ordered inverse spinel magnesium orthotitanate
functional: DD-r2SCANH
calculated E_gap: 6.5 eV

intermetallic Ti2NbAl3 (Cmmm)
functional: r²SCAN
ρ_calc: 4.60 g/cm3
signed distance to the hull of all other phases (positive above): 2 meV per atom
cohesive energy (E_coh): 4.86 eV per atom
N(EF): 0.60 per eV per atom

(0001)-oriented Ti5Si3C surface (P63/mcm)
functional: r²SCAN
electron work function: 3.2 eV

In2Tl2SiS6 (I4/mcm)
functional: r2SCAN+rVV10
calculated E_gap: 2.0 eV

CaPdAlSi2 (calcium palladium aluminum silicide) (I-4m2), (102) face
functional: r²SCAN
γ_surf: 1.2 J m⁻²

Hf3Sc6Ag2Sr6Ba6Li4O24Te6 (F222)
functional: HSE
calculated band gap with SOC: 2.82 eV

Th3Si4 (Immm)
functional: r²SCAN
ρ_calc: 8.47 g/cm3
cohesive energy (E_coh): 5.90 eV per atom
N(EF): 0.59 per eV per atom

cubic perovskite CrBaO3 (Pm-3m)
functional: r²SCAN
ρ_calc: 6.58 g/cm3
signed distance to the hull of all other phases (positive above): 117 meV per atom
cohesive energy (E_coh): 5.39 eV per atom
N(EF): 0.54 per eV per atom

B2AsP (P3m1)
functional: the study of doping limits (r2SCAN, against HSE06's band edges)
p-type doping limit relative to the valence band maximum: -1.32 eV
n-type Fermi-level pinning position below the conduction band edge: -0.05 eV

CuNb2O6 (copper niobate) (P21/c), (111) face
functional: r2SCAN+U+rVV10
γ_surf: 1.1 J m⁻²

Sr2Ba2NaSiS4 (I-4)
functional: r2SCAN, harmonic
min. optical phonon freq. at Γ (DFT-r2SCAN, neg. if imag.): 54 cm-1
highest Γ-point phonon frequency without LO-TO splitting (r2SCAN): 478 cm-1
r2SCAN frequency of the softest cell-doubling mode (imaginary shown as negative): 42 cm-1
r2SCAN imaginary soft-mode frequency (most negative value, 0 if none): 0 cm-1
ω_max (r2SCAN): 478 cm-1
r2SCAN phonon frequency averaged over all modes: 155 cm-1

ZnSCl2 (R3)
functional: r²SCAN
heat of formation: -1.0 eV per atom

N2O5S2F4 (P1)
functional: r2SCAN+rVV10
self-trapping energy of the hole polaron: 0.09 eV
self-trapped hole level depth: 0.31 eV

InCd6Mg11Se6S12 (P1)
functional: r²SCAN
total magnetic moment per atom: 0.0 μB/atom

CoNiBeSi (cobalt nickel beryllium silicide) (P4mm)
functional: r²SCAN
total magnetic moment per atom: 0.2 μB/atom

Y16Bi16H (P-4m2), no spin
functional: r²SCAN
ρ_calc: 7.83 g/cm3
cohesive energy (E_coh): 4.24 eV per atom
N(EF): 0.18 per eV per atom

Sc4HfN5 (scandium hafnium nitride) (I4/mmm), (001) face
functional: the study of adsorption in HSE06 (starting from r2SCAN's structures)
HSE06-calculated oxygen adsorption energy ΔE_O: 0.02 eV

(211)-oriented half-Heusler MgLiSb surface
functional: r2SCAN+rVV10
γ_surf: 0.8 J m⁻²

(01-12)-oriented delafossite copper indium oxide surface
functional: r2SCAN+rVV10
E_vac − E_VBM: 4.9 eV

CuMnTiO4 (copper manganese titanium oxide) (Imma)
functional: r2SCAN+U
modulus of rigidity: 59 GPa
E-modulus: 158 GPa

MnCoCd2Si2O10 (P-1)
functional: r²SCAN
heat of formation: -2.0 eV per atom

MgCuTeSe3O10 (P1)
functional: r2SCAN+U+rVV10
K0: 35 GPa

Zr8Hf8C12F9 (P-3m1)
functional: r²SCAN
atomic volume: 13 Å³/atom

Nb2BiSbO8 (P21)
functional: r²SCAN
modulus of rigidity: 42 GPa
E-modulus: 106 GPa

intermetallic BaSn3 (P63/mmc)
functional: r2SCAN+rVV10
ρ_calc: 6.50 g/cm3
signed distance to the hull of all other phases (positive above): 4 meV per atom
cohesive energy (E_coh): 3.70 eV per atom
N(EF): 0.40 per eV per atom

Nb2C (diniobium carbide) (P-3m1), (01-11) face
functional: r2SCAN+rVV10
electron work function: 4.4 eV

Cs2BaCaH6 (cesium barium calcium hydride) (Fm-3m)
functional: r2SCAN+U ΔSCF, scaled to measurement
estimated position of the lowest-energy 4f–5d absorption of trivalent cerium: 2.23 eV

intermetallic SrAu2 (P6/mmm)
functional: r2SCAN+rVV10
total magnetic moment per atom: 0.0 μB/atom

Mo5N3 (P63/mmc), (10-18) surface
functional: r²SCAN
electron work function: 4.2 eV

Ni3CuZn4 (P4/mmm), (201) surface
functional: RPBE
remark: relaxed again to a volume 8% larger than its try's
energy of hydrogen adsorption with the revised Perdew–Burke–Ernzerhof (RPBE) functional: -0.35 eV
energy of adsorption of CH3 (GGA-RPBE): 1.07 eV
RPBE ΔΔE_ads (H − CH3): -1.42 eV

Y6ZnS4 (yttrium zinc sulfide) (Cmcm)
functional: r²SCAN
heat of formation: -1.8 eV per atom

Sc5As4Te (Immm)
functional: r²SCAN
atomic volume: 21 Å³/atom